DFT results

1. clean β-Ga2O3(010) surface, N atom (in H8NSi3; bonded to 3 Si, and to Ga of the surface) of reacted trisilylamine (split into H8NSi3 (on Ga and O) and H (on Ga)), adsorbed at an areal density of 0.73/nm²: PBEsol ΔSCF on r2SCAN+rVV10 geometries (remark: its lab check passed, but had no case like this; the surface is metastable, as it has a lower form; other products may be lower) E_B(N 1s) (adsorbate-free surface E_vac = 0, calibrated to one experimental line) 405.03 eV
2. Ga monomer on Pt(111): r2SCAN+rVV10 (remark: this method missed its lab check on metal adatoms; the program warned about an electronic state) adsorption energy relative to the free atom (negative = bound) -4.475 eV
3. tetragonal SrTiO3(001) surface with TiO2 termination, bare to begin with, plus 2.5 adsorbed HCl per nm², surface area of 1.21 nm² per cell: r2SCAN+rVV10 (remark: from a provisional projection) initial-state average ICOHP of the back bonds to O left unbroken, for surface Ti that gains 1 added Cl neighbors -4.84 eV, final-state average ICOHP of the unbroken back bonds to O of surface Ti atoms having 1 added Cl neighbors -4.03 eV
4. wurtzite zinc(II) oxide (space group No. 186), S–Na complex (SO–NaZn), charge 0, spin 1/2, about C3v symmetry, nucleus: Zn with 3 O at 1.93 to 1.96 Å and 1 S at 2.28 Å, 2.28 Å from the atom with the most spin, mean of 3 alike: PBEsol on HSE06 geometries (remark: this charge is never the stable one; not a gapped ground state in this method; the isotropic part lacks core polarization) ⁶⁷Zn Fermi contact parameter a -6.69 MHz, b(⁶⁷Zn) (hyperfine convention A∥ = a + 2b) -1.10 MHz
5. TiBr4 adsorbed on Al-terminated γ-TiAl(110) precovered with 3.7 CH3CH(CH2)CH3 per nm², in-plane cell area 1.37 nm²: optB88-vdW//rev-vdW-DF2 (remark: the same calculation in rev-vdW-DF2 missed its lab check on clean surfaces; the surface itself rearranges; the program warned about an electronic state; an adsorbed state may be short-lived; may include a further rebuilding of the surface) adsorption energy, with more negative values meaning stronger binding -0.61 eV
6. zinc-blende Si0.5Ge0.5 (space group No. 216), Tc on the Si site (TcSi), ordered alloy, ground-state structure in each charge state: hybrid DFT (HSE06) (remark: not checked against measurements) hydrostatic strain-induced shift in formation energy for charge state q = 0 at ΔV/V = -1.5% 21 meV, hydrostatic strain-induced shift in formation energy for charge state q = 0 at ΔV/V = +1.5% -20 meV, formation energy relative to the unstrained crystal at -2% biaxial strain in the (001) plane, most stable orientation, defect charge 0 -12 meV, formation energy relative to the unstrained crystal at +2% biaxial strain in the (001) plane, most stable orientation, defect charge 0 -61 meV, formation enthalpy change of the defect in charge state 0 with uniaxial loading along [110] to -1% strain, preferred orientation -1 meV, formation enthalpy change of the defect in charge state 0 with uniaxial loading along [110] to +1% strain, preferred orientation -14 meV
7. c-boron arsenide, vanadium on the B site, ground-state configuration in each charge state: hybrid DFT (HSE06) (remark: not checked against measurements) ε(0/-1) − E_VBM at ΔV/V = -1.5% (hydrostatic) 1.467 eV, ε(0/-1) − E_VBM at ΔV/V = +1.5% (hydrostatic) 1.629 eV, charge transition level ε(0/-1) relative to the VBM at -2% biaxial strain in the (001) plane, most favorable defect orientation 1.287 eV, (0/-1) charge transition level above the VBM at -1% strain under uniaxial stress along [110], most favorable defect orientation 1.440 eV, (0/-1) charge transition level above the VBM at +1% strain under uniaxial stress along [110], most favorable defect orientation 1.541 eV
8. Ba4Ti3O10 in the Ruddlesden-Popper structure, (001) film at 0% biaxial strain, space group Fmm2, the ideal Ruddlesden-Popper cell's axes a ≤ b, single domain at 0 K and fixed strain: DFT (LDA) (remark: the same calculation in r2SCAN+rVV10 missed its lab check; the cell is polar, so this may be a frozen ferroelectric's response) min. principal dielectric constant (static) 37.1, principal static dielectric constant ε_2 (ε_1 ≤ ε_2 ≤ ε_3) 100, maximum static dielectric eigenvalue ε_max 159
9. In-Ga-Zn oxide (amorphous, 1:1:2 metal atomic ratio), Zn atom (bonded to 5 O at 1.93 to 2.16 Å), melt-quench model no. 8, without defects: LAK on r2SCAN geometries (remark: such values missed their lab check; a learned potential made the glass) ⁶⁷Zn C_Q 27.8 MHz
10. aqueous In-O scission with H2O2 as the etching species (no O-O cleavage, In(OH)2(H2O)-OIn(OH)2(H2O) cluster for In2O3), 1 M etchant, 3 extra explicit solvent waters, competing path to the lowest found, bond from metal to incoming group forms first: LC-ωPBE-D3(BJ)/SMD//B3LYP-D4 (remark: this method missed its lab check; the metal has fewer neighbors than in many solids, so may react far more easily than its film; the metal may hold too few waters; ωB97M-V's barriers on metals are below measured ones; forms with a further bridge, which can be much lower, were left out) overall free-energy barrier ΔG‡ (25 °C, largest climb from the reactants or any earlier minimum) 39.9 kJ mol⁻¹
11. the reaction MoH2Cp2* → MoH2(cyclo[CCHCHCHCH])(Cp)* + H* on Si-terminated tetragonal MoSi2(112) precovered with 7.3 H per nm², 1.65 nm² cell: harmonic transition-state theory on r2SCAN+rVV10//rev-vdW-DF2 (remark: the same calculation in rev-vdW-DF2 missed its lab check on clean surfaces' barriers; may be too fast, as any rise to the separated fragments isn't counted) log10 γ (reaction probability per gas-phase collision with the surface, no blocking by the layer, 300 °C) -1.5
12. Re (rhenium) (space group No. 194), free-standing [0001] nanowire (d = 1 nm), 24 atoms per unit cell: RPBE on rescaled r2SCAN geometries (remark: this method missed its lab check on elements' work functions) work function 4.32 eV
13. orthorhombic Pmc2₁ MgZnO2 with Zr at 2.6×10²¹ cm⁻³ on 12.5% of Mg sites, chemically ordered alloy, supercell of neutral dopants, lattice constants from undoped r2SCAN, m dopant site, SOC not included: TASK on r2SCAN geometries (remark: not checked against measurements; the host is distorted throughout the cell; another form is close in energy, and other methods may prefer it) doping-induced shift of the lowest VBM-derived level -0.472 eV, Bloch spectral weight of the lowest level of the split VBM 31 %, energy shift upon doping of the second-lowest component of the split valence band maximum -0.020 eV, second-lowest-sublevel spectral weight of the split valence band edge E_v 42 %
14. a single Co adatom on two layers of pseudomorphic Ag on Mo(110): r2SCAN+rVV10 (remark: a lower site may have been missed; the added element's arrangement is assumed) shortest adatom–Ag bond length at the global-minimum site 2.60 angstrom, height above the topmost atom of the clean surface at the most stable adsorption site 1.78 angstrom, Bader charge at the most stable site 0.22 e, magnitude of the adatom's Hirshfeld magnetic moment (spin only) at the lowest-energy site 2.17 Bohr magnetons
15. HfO2 (polar orthorhombic, No. 29) doped with Al and P on 3.12% and 3.12% of the cation sites respectively, zero stress, single Hf30AlPO64 SQS, single domain, axis 1 ∥ long axis, axis 3 ∥ P (fluorite reference): hybrid DFT (HSE06) (remark: not checked against measurements; a more distorted form of the stress-free polar phase is lower) piezoelectric modulus d33 -1.8 pm/V, piezoelectric modulus d31 -9.0 pm/V, piezoelectric modulus d32 -1.9 pm/V, piezoelectric modulus d15 -7.2 pm/V, piezoelectric modulus d24 6.8 pm/V, clamped-film piezoelectric coefficient d33,f along c -4.25 pm/V
16. HfN (hafnium mononitride) (space group No. 225), vanadium diffusion via vacancies, substitutional on the Hf site, paired with V_Hf: DFT (r2SCAN) Bader charge of V in the lowest-energy configuration 1.42 e, local magnetic moment on V in the most stable configuration 2.00 Bohr magnetons, ground-state relaxation volume -6.1 Å^3, shortest V-N distance in the lowest-energy state 2.19 angstrom